Within DFT-r2SCAN, Sn<sub>2</sub>Si<sub>5</sub>C in Pm is found to have a formation energy per atom of 0.33 eV/atom.
Within DFT-PBEsol, a Mo atom occupying a Ta lattice site in θ-TaN (1 in 18) is found to have an electronic DOS in a window of about ±0.4 eV centered on the Fermi energy of 0.084 states/eV per atom.
Within DFT-r2SCAN, Eu<sub>2</sub>Rh<sub>2</sub>Al<sub>8</sub>SiGe<sub>3</sub> in I4mm is found to have a magnetic moment of 0.86 μB per atom.
Within DFT-PBEsol, Co<sub>2</sub>Fe(101) in I4/mcm (6.8 Å film) is found to have an electron work function of 4.34 eV.
Within B3PW91, Sr3Sc2O5Te in P4/mmm is found to have a calculated maximum bandgap in the neighbourhood of the Fermi energy of 3.632 eV and a calculated gap between the highest occupied and lowest unoccupied levels of 3.632 eV.
Mg<sub>3</sub>Ir<sub>2</sub>PdIn<sub>3</sub>(10-10) in P-62m (13.3 Å film) was studied in DFT-r2SCAN, where its mean nearest-neighbour distance equals 2.707 Å, its z<sub>max</sub> − z<sub>min</sub> of the slab's atomic positions equals 11.69 Å and its minimum atomic pair distance r<sub>min</sub> equals 2.636 Å.
A Cr atom occupying an Al lattice site in MgAl<sub>2</sub>O<sub>4</sub> in I4<sub>1</sub>/amd (1 in 8) was studied in DFT-HSE06, where its ΔE<sub>sub</sub> equals 1.99 eV.
Within DFT-r2SCAN, TaAuAg in P4/nmm is found to have a formation energy per atom of -0.09 eV/atom.
YAu<sub>4</sub>Zn<sub>3</sub>(10-10) in R-3m (5.1 Å film) was studied in DFT-r2SCAN, where its electron work function equals 4.13 eV.
A slab model of the (11-20) surface of Sr<sub>2</sub>BiI (about 10 Å thick (on the ordered crystal's own axes), with As for the outermost Bi) was studied in DFT-r2SCAN, where its ionization energy equals 3.49 eV.
A Bi atom occupying an Al lattice site in AgAlS<sub>2</sub> in P3m1 (1 in 9) was studied in MACE-MPA-0 (machine-learned potential), where its ΔE<sub>sub</sub> equals 2.22 eV.
Within PBEsol+DMFT, Ca<sub>3</sub>PdGe<sub>3</sub> in Cmcm is found to have a largest screened d-shell local moment in the paramagnetic phase of 0.025 Bohr magnetons and an instantaneous d-shell moment (maximum over sites) of 0.656 Bohr magnetons.